HSE06 on r²SCAN geometries predicts that a recoiling O atom in InGaZnO4 (layered, Ga/Zn-ordered structure, axes b < a < c, bonded to 2 Ga and 2 Zn, 182-atom cell at 0 K, kicked along [0.54 1 0.46], 52° from pointing at a bonded neighbour, on a line that passes 1.1 Å from the In atom 4.6 Å ahead, one trajectory after a recoil of 14.3 eV) (remark: not checked against measurements) has an energy stored in the relaxed damage of 5.80 eV.
r²SCAN predicts that a recoiling N atom in Si2N2O (sinoite structure, axes c < b < a, bonded to 3 Si, 200-atom cell at 0 K, kicked about 3° off [010], 26° from pointing at a bonded neighbour, on a line that passes 0.6 Å from the N atom 2.8 Å ahead, one trajectory after a recoil of 27.1 eV) (remark: not checked against measurements) has an energy stored in the relaxed damage of 7.34 eV.
RPBE on r²SCAN geometries predicts that the W knock-on in WS$_{2}$ (tungsten disulfide) (2H polytype, bonded to 6 S, 150-atom supercell at 0 K, r2SCAN+rVV10 lattice, recoil along [-1 0.52 0.48 0.11], 36° off a bond direction, passing 0.9 Å from the W atom 3.0 Å ahead, single trajectory at 35.7 eV recoil) (remark: not checked against measurements; run without spin, though a magnetic state lies lower) has an energy stored in the relaxed damage of 8.22 eV.